Simulation summary

InCsTe2 (I-4m2) by PBEsol -> calculated band gap 0.63 eV [expt.: InCsTe2 (I4/mcm): band gap = 2.16 eV]